Simulation summary

crystal, symmetry, case, theory, remark, result
Ag2CdSnSe2S2, Fmm2, N on Se's site, DD-RSH-CAM, -, transition level above valence band (0/-1) 0.67 eV; transition level below conduction band (0/-1) 0.54 eV
V5Mo2, C2/m, "(010) surface, ending in V5Mo2 over V5Mo2", DFT-r2SCAN, -, surface energy 2.81 J/m²
trigonal AlSrSiH, P3m1, "(10-10) surface, Sr-terminated, with Si beneath, from the bulk band edges", DFT-HSE06, -, ionization potential 2.45 eV
tetragonal Ta2Si, I4/mcm, As at infinite dilution, DFT-r2SCAN, it replaces Si; with a chemical potential of -1.64 eV for the replaced atom, heat of solution from its element -0.71 eV
alpha-Al2O3, -, defect pair of nitrogen incorporated on the oxygen sublattice and silicon incorporated on the aluminum sublattice, DFT-HSE06, N_O–Si_Al(+4) may not be converged; N_O(+4) may not be converged, binding energy (positive if they attract) (Fermi level at the valence band's top) -1.21 eV
orthorhombic Mg3Cs4H10, Cmce, copper interstitial, r2SCAN with HSE06 band edges, further charges may be stable, unpaired electrons (charge +3) 0.00; unpaired electrons (charge +2) 1; unpaired electrons (charge +1) 0.00; unpaired electrons (charge 0) 1; unpaired electrons (charge -1) 0.00
(CoxNi1−x)2MnSn (x = 0.25), Fm-3m, random mixed crystal, DFT-r2SCAN, -, formation energy -0.22 eV per atom
cubic ordered Hg0.25Cd0.75Te, P-43m, "(210) surface, terminated by half a plane of Cd, with half a plane of Te, Cd (out of HgCd) and 2 Te beneath, from the bulk band edges", DFT-HSE06, -, electron affinity 4.25 eV
CaZrGeO5, P-1, "Al on Zr's site, site 1a at 0 0 0", r2SCAN with HSE06 band edges, further charges may be stable, zero phonon line (electron capture at charge 0) 3.84 eV; relaxation energy (electron capture at charge 0) 1.53 eV; mean phonon energy (electron capture at charge 0) 55 meV; lower bound on the Huang Rhys factor (electron capture at charge 0) 28.0; classical barrier to nonradiative capture (electron capture at charge 0) 0.87 eV; emission peak if radiative (electron capture at charge 0) 2.31 eV
tetragonal Zn4ZrSc5, P4/mmm, "(001) surface, Zr-terminated, with Sc beneath", DFT-r2SCAN, -, work function 3.32 eV
LiPrO2, P21/c, Zr on Pr's site, r2SCAN with HSE06 band edges, further charges may be stable; 4f levels left out, transition level above valence band (+1/0) 4.14 eV; transition level below conduction band (+1/0) 0.82 eV
orthorhombic Cd3Tm, Cmcm, "(010) surface, terminated by 2 Cd, with Tm beneath", DFT-r2SCAN, -, work function 3.99 eV